Calculated properties

LAK on r²SCAN geometries gives an O atom (bonded to 2 In and 1 Ga; 2.87 Å from the defect) at interstitial H (charge -1; as H on metal; nearest metals In at 1.9 Å, In at 1.9 Å, Zn at 2.3 Å, In at 2.7 Å and Ga at 3.3 Å) in non-crystalline In–Ga–Zn oxide with [In]:[Ga]:[Zn] = 3:2:1 (remark: such values missed their lab check; a learned potential made the glass; usually not the lowest form at this charge) a nuclear quadrupole coupling constant C_Q of ¹⁷O of 4.52 MHz.

LAK on r²SCAN geometries gives an O atom (bonded to 2 Ga and 1 Zn; 1.67 Å from the defect) at interstitial H (charge +1; as a hydroxyl; nearest metals Ga at 2.5 Å, Ga at 2.6 Å, Ga at 2.6 Å, Zn at 2.7 Å and In at 2.8 Å) in amorphous In-Ga-Zn oxide (In:Ga:Zn = 2:3:1) (remark: such values missed their lab check; a learned potential made the glass; the sign means little, as η is near 1) a nuclear quadrupole coupling constant C_Q of ¹⁷O of -4.23 MHz.

LAK on r²SCAN geometries gives an O atom (bonded to 1 Ga and 3 Zn; 2.97 Å from the defect) at an O vacancy holding two H (charge +2; as one H on metal and a hydroxyl; the missing O was bonded to 2 Ga and 1 Zn; nearest metals Ga at 1.8 Å, Zn at 2.2 Å, Ga at 2.9 Å, Zn at 3.1 Å and Ga at 3.2 Å) in amorphous Ga-Zn oxide (Ga:Zn = 1:1) (remark: such values missed their lab check; a learned potential made the glass; the sign means little, as η is near 1) a nuclear quadrupole coupling constant C_Q of ¹⁷O of 2.68 MHz.

HSE06 on r²SCAN geometries predicts that an O atom (bonded to 1 In and 2 Ga; 2.33 Å from the defect) at interstitial H (charge +1; as a hydroxyl; nearest metals Ga at 2.3 Å, In at 2.4 Å, Ga at 2.5 Å, In at 2.7 Å and Ga at 2.8 Å) in amorphous indium-gallium oxide (1:5 In:Ga) (remark: such values missed their lab check; a learned potential made the glass) has a nuclear quadrupole coupling constant C_Q of ¹⁷O of 5.95 MHz.

HSE06 on r²SCAN geometries gives an O atom (bonded to 3 In and 1 Ga; 2.53 Å from the defect) at an O vacancy (charge +2; the missing O was bonded to 3 In and 1 Ga; nearest metals In at 2.0 Å, In at 2.1 Å, Ga at 2.3 Å, In at 2.5 Å and Ga at 3.3 Å) in amorphous indium-gallium oxide (1:1 In:Ga) (remark: such values missed their lab check; a learned potential made the glass) a nuclear quadrupole coupling constant C_Q of ¹⁷O of -2.54 MHz.

DFT-r2SCAN predicts that an O atom (bonded to 1 In, 1 Ga and 1 Zn; 2.52 Å from the defect) at an O vacancy (charge +2; the missing O was bonded to 2 In and 1 Ga; nearest metals In at 2.3 Å, Ga at 2.7 Å, In at 2.8 Å, Ga at 3.1 Å and Ga at 3.3 Å) in amorphous In-Ga-Zn oxide (In:Ga:Zn = 1:4:1) (remark: such values missed their lab check; a learned potential made the glass; the sign means little, as η is near 1) has a nuclear quadrupole coupling constant C_Q of ¹⁷O of 4.40 MHz and a η (EFG) of 0.95.

HSE06 on r²SCAN geometries predicts that an O atom (bonded to 1 In and 3 Zn; 2.75 Å from the defect) (the lower in coupling of 2 such) at an O vacancy holding two H (charge 0; as two H on metals; the missing O was bonded to 4 Zn; nearest metals Zn at 1.9 Å, Zn at 1.9 Å, Zn at 2.3 Å, Zn at 2.4 Å and Zn at 3.1 Å) in amorphous indium-zinc oxide (1:5 In:Zn) (remark: such values missed their lab check; a learned potential made the glass) has a nuclear quadrupole coupling constant C_Q of ¹⁷O of -2.61 MHz.

LAK on r²SCAN geometries gives an O atom (bonded to 2 Ga and 1 Zn; 3.34 Å from the defect) at interstitial H (charge -1; as H on metal; nearest metals Ga at 1.6 Å, Zn at 2.0 Å, Ga at 3.1 Å, Zn at 3.1 Å and Zn at 3.2 Å) in amorphous gallium-zinc oxide (5:1 Ga:Zn) (remark: such values missed their lab check; a learned potential made the glass; usually not the lowest form at this charge; includes a lasting rearrangement of the glass) a nuclear quadrupole coupling constant C_Q of ¹⁷O of 4.58 MHz.

LAK on r²SCAN geometries gives an O atom (bonded to 2 In and 1 Zn at 1.89 to 2.12 Å) in amorphous indium-zinc oxide (5:1 In:Zn) (non-defective cell, melt-quench realization 5) (remark: such values missed their lab check; a learned potential made the glass) a nuclear quadrupole coupling constant C_Q of ¹⁷O of 4.52 MHz.

HSE06 on r²SCAN geometries predicts that an O atom (neighbours Ga at 1.88 Å (which has 5 O), In at 2.06 Å (6 O), In at 2.17 Å (6 O); 3.12 Å from the defect) at an O vacancy (charge 0; the missing O was bonded to 3 Ga; nearest metals Ga at 1.5 Å, Ga at 1.5 Å, Ga at 2.4 Å, Ga at 3.0 Å and Ga at 3.0 Å) in amorphous indium-gallium oxide (1:2 In:Ga) (remark: such values missed their lab check; a learned potential made the glass) has a nuclear quadrupole coupling constant C_Q of ¹⁷O of 3.55 MHz and a η (EFG) of 0.40.

LAK on r²SCAN geometries gives an O atom (bonded to 2 Ga and 1 Zn; 3.47 Å from the defect) at interstitial H (charge +1; as a hydroxyl; nearest metals In at 2.7 Å, In at 2.8 Å, In at 3.0 Å, Ga at 3.2 Å and Ga at 3.3 Å) in low-density amorphous InGaZnO4 (5.53 g/cm³) (remark: such values missed their lab check; a learned potential made the glass; includes a lasting rearrangement of the glass) a nuclear quadrupole coupling constant C_Q of ¹⁷O of 5.09 MHz.

LAK on r²SCAN geometries gives an O atom (bonded to 3 In and 1 Ga; 3.20 Å from the defect) at interstitial H (charge -1; as H on metal; nearest metals In at 2.0 Å, In at 2.0 Å, Ga at 3.0 Å, Ga at 3.2 Å and In at 3.5 Å) in amorphous indium-gallium oxide (2:1 In:Ga) (remark: such values missed their lab check; a learned potential made the glass; usually not the lowest form at this charge; includes a lasting rearrangement of the glass) a nuclear quadrupole coupling constant C_Q of ¹⁷O of 2.06 MHz.

LAK on r²SCAN geometries predicts that an O atom (bonded to 2 In and 2 Zn; 3.28 Å from the defect) at an O vacancy holding two H (charge +2; as one H on metal and a hydroxyl; the missing O was bonded to 3 In and 1 Zn; nearest metals In at 2.1 Å, In at 2.1 Å, Zn at 2.5 Å, In at 2.6 Å and Zn at 3.2 Å) in amorphous In-Ga-Zn oxide (In:Ga:Zn = 2:1:3) (remark: such values missed their lab check; a learned potential made the glass) has a nuclear quadrupole coupling constant C_Q of ¹⁷O of -3.19 MHz.

HSE06 on r²SCAN geometries gives an O atom (bonded to 3 Ga; to 4 Ga without the defect; 2.51 Å from the defect) at interstitial H (charge -1; as a hydroxyl; nearest metals Ga at 2.4 Å, Ga at 2.5 Å, Ga at 2.7 Å, Ga at 2.9 Å and Ga at 3.2 Å) in Ga2O3 (amorphous) (remark: such values missed their lab check; a learned potential made the glass; metals trap two of the electrons; includes a lasting rearrangement of the glass) a nuclear quadrupole coupling constant C_Q of ¹⁷O of 5.78 MHz.

DFT-r2SCAN predicts that an O atom (bonded to 2 In and 2 Zn; to 1 In and 3 Zn without the defect; 3.75 Å from the defect) at interstitial H (charge -1; as a hydroxyl; nearest metals Zn at 2.5 Å, Zn at 2.5 Å, In at 2.7 Å, In at 2.9 Å and Zn at 3.0 Å) in amorphous indium-zinc oxide (1:2 In:Zn) (remark: such values missed their lab check; a learned potential made the glass; it may ionize in a larger cell; metals trap two of the electrons, and in HSE06 such forms are almost never as stable as charge +1; includes a lasting rearrangement of the glass) has a nuclear quadrupole coupling constant C_Q of ¹⁷O of 3.64 MHz and a η (EFG) of 0.53.

LAK on r²SCAN geometries gives an O atom (bonded to 4 In at 2.15 to 2.42 Å) in amorphous In2O3 (defect-free, quenched sample 6) (remark: such values missed their lab check; a learned potential made the glass) a nuclear quadrupole coupling constant C_Q of ¹⁷O of 3.93 MHz.